Computed values

## aqueous conversion of [WF4(OH)(H2O)]⁻ (octahedral, triplet) to [WF4(OH)(H2O)]⁻ (octahedral, singlet)
ωB97M-V/SMD//B3LYP-D4 with no outer waters results
remark: not checked against measurements
change in standard Gibbs free energy at 25 °C: 73.5 kJ mol⁻¹

## substrate-free ZrO2 film with a thickness of 6 cation layers, cut parallel to the (010) plane of the polar Pca21 crystal, polar axis ∥ c, uncapped, 2×1 cell, Zr-site Al doping in the surface cation plane, 2 Al and 1 O vacancy per 54 Å²
one-shot HSE06 on r²SCAN+rVV10 orbitals and geometries results
remark: not checked against measurements
dopant solution energy with corundum Al2O3 and monoclinic ZrO2 as reservoirs: 0.163 eV per Al

## amorphous In-Ga-Zn oxide (In:Ga:Zn = 4:1:1), In atom (neighbours O at 2.13, 2.14, 2.14, 2.23 and 2.27 Å; nearest metal Ga at 3.02 Å; 2.33 Å from the defect) at an O vacancy (charge +2; the missing O was bonded to 2 In and 1 Ga; nearest metals In at 2.3 Å, Ga at 2.6 Å, In at 2.8 Å, Zn at 3.0 Å and In at 3.8 Å)
HSE06 ΔSCF on r²SCAN geometries results
remark: not checked against measurements; a learned potential made the glass; without the cell's charged background, about 0.2 eV higher per unit of positive charge
In 3d chemical shift in binding energy, referenced to the average of all In sites in the defect-free film: 0.96 eV

## MoI4* dissociation to MoI3* + I* over Si-precovered, Si-terminated tetragonal MoSi2(112) (16.9 adatoms/nm²), cell cross-section 1.24 nm^2
r²SCAN+rVV10//rev-vdW-DF2 results
remark: the same calculation in rev-vdW-DF2 missed its lab check on clean surfaces' barriers; the layer has a lower arrangement that the search missed; the surface itself rearranges; counts from the reactant's rearranged layer
Ea,app (from the gas-phase reactant): -3.40 eV

## gas-phase dissociative ionization e⁻ + ScCl3(NHMe2) → ScCl3⁺ + HNMe2 + 2 e⁻
CCSD(T)//ωB97X-D3(BJ) results
remark: not checked against measurements
thermochemical onset at 0 K: 13.02 eV

## H-terminated Si(111) with one H per top-layer Si atom, etch step (*Si)2Si(OH)2 + OH(g) → (*Si)Si(OH)3 + *Si• (OH• breaking the Si-Si back bond; once the site has reacted with 1 H2O), 1.15 nm^2 surface supercell
r²SCAN+rVV10 results
remark: the path was followed in a higher electronic state
change in zero-point energy from the separated reactants to the product: 0.12 eV

## NH2/NH-terminated amorphous Si3N4 (4.3 NH2/nm², 4.3 NH/nm²), band of the antisymmetric N-H stretch of NH2 bonded to Si (the lower in wavenumber of 2 such; one mode per cell) at the reacting site before the step N-H* + SiMe3(NMe2) → N-SiMe3* + HNMe2, supercell cross-section 1.2 nm²
r²SCAN+rVV10 results
remark: not checked against measurements; one small patch, and a learned potential made the glass
infrared intensity per cell for polarization perpendicular to the surface: 0.6 km/mol

## a free-standing (011) film of 8 cation layers cut from non-polar orthorhombic (Pbcn) Hf0.5Zr0.5O2, indexed on a 4.9 × 5.7 × 5.2 Å cell, Hf and Zr in alternate planes, with 2 H2O taken up on each face per 38 Å² cell
r²SCAN on r²SCAN+rVV10 geometries results
remark: the same calculation in r2SCAN+rVV10 missed its lab check; it may have no barrier to the lower form; only metastable
surface energy (mean of both faces, relative to the crystal and free H2O at 0 K): 0.35 J/m²
binding energy per adsorbed H2O relative to the pristine film (negative for favorable binding): -1.653 eV

## interstitial H near the interface of Si3N4 with Al0.25Ga0.75N of either polarity, 2.0 Å into the amorphous Si3N4 from interface 2, the N face, (000-1), of Al0.25Ga0.75N against Si3N4, bonded to 1 N at charge +1, bonded to 1 N at charge -1
HSE06 hybrid DFT results
remark: one site in one model; the defect moves or rebonds away from this site
net magnetic moment (spin only) in charge state +1: 0.00 μ_B
nearest-neighbour distance of the H atom (H–N), q = +1: 1.028 Å
q_IAO(H), charge state +1: 0.32 e

## unsupported 8-cation-layer HfO2 (101) slab cleaved from the tetragonal P42/nmc phase, 4 O removed from each face of the 45 Å² slab cell with 2 F added for each one, indexed using cell edges of 3.6, 3.6 and 5.2 Å
r²SCAN+rVV10 results
remark: not checked against measurements; it may have no barrier to the lower form; only metastable
excess energy over the bulk monoclinic (P21/c) polymorph and free HF and H2O molecules at 0 K: -42.8 meV per cation
E_rel with respect to the lowest minimum located for this film: 49 meV per cation
absolute vacuum-level difference between the two surfaces: 0.04 eV
ionization energy shift with respect to the bare film (referenced to the bulk band edge, average of both faces): 2.34 eV

## non-crystalline SiC hydrogenated to 42 at.% H (cell formula Si40C44H60), reaction Si-C + HBr → Si-Br + H-C of one molecule with one Si-C bond, a 1.89-Å bond chosen so that the product is low in energy, with 4 C on the attacked Si and 1 H plus 3 Si on the leaving C at 84°, 113° and 116° to the bond
transition-state theory on r²SCAN+rVV10 results
remark: not checked against measurements; the glass is a bond-switching model; no tunnelling or back reaction
log10 of the pre-exponential factor in s⁻¹ at 900 °C, including the zero-point contribution: 13.0

## La/V co-doped tetragonal HfO2 (P42/nmc) with 3.12% La and 3.12% V on the cation sites, no applied stress, one SQS realization with cell contents Hf30LaVO64
DFT-LDA results
remark: not checked against measurements; the tetragonal cell is distorted, and is tetragonal only on average
smallest of the three pseudocubic lattice parameters: 5.027 Å
bpc (apc ≤ bpc ≤ cpc): 5.033 Å
longest pseudocubic axis: 5.149 Å

## O vacancy near the interface of SiO2 on polar Al0.25Ga0.75N surfaces, 1.0 Å into the amorphous SiO2 from interface 1, the metal face, (0001), of Al0.25Ga0.75N against SiO2, at a site bonded to 1 Al + 1 Si, Fermi level at the VBM of Al0.25Ga0.75N, against O2 molecules
HSE06 hybrid DFT results
remark: one site in one model; not checked against measurements
E^f (q = +1): 3.82 eV
E^f (q = 0): 5.67 eV
E^f (q = -2): 13.62 eV

## second intermediate in the aqueous cleavage of the Si-O bond of Si(C6H5)(OH)2-OSiH3 (a cluster model of a low-k film or a silane's monolayer) by water (helped by H3PO4), 3 further explicit waters, etchant at 1 mol/L, associative path; at this point: adduct
ωB97M-V/SMD//B3LYP-D4 results
Wiberg bond order between the central Si and the leaving O: 0.47
charge of the central Si in Knizia's intrinsic atomic orbital scheme: 1.75 e
intrinsic atomic orbital (IAO) charge of the departing oxygen: -0.99 e

## clean Ge(001)-2×1, band of the rock of GeH3 bonded to Ge (2 modes per cell) at the reacting site after the step GeH4(g) → GeH3* + H* (at the two atoms of one dimer (bare Ge and bare Ge)), 2.6 nm² cell
r²SCAN+rVV10 results
remark: the product may have lower forms
harmonic wavenumber of the lowest mode in the band: 454 1/cm
ω_harm (highest mode of the band): 462 1/cm

## a single Mn adatom at an A step (with a square microfacet) of Re(0001)
transition-state theory on PBEsol with r²SCAN+rVV10's prefactor results
remark: the same calculation in r2SCAN+rVV10 missed its lab check on barriers; functionals disagree on its spin; only a scale, as the barrier is under 3 kT
hop frequency per pathway on the terrace at 25 °C: 4.1e+11 s⁻¹
hop frequency per pathway on the terrace at 100 °C: 5.2e+11 s⁻¹
hop frequency per pathway on the terrace at 250 °C: 7e+11 s⁻¹
hop frequency per pathway on the terrace at 400 °C: 8.2e+11 s⁻¹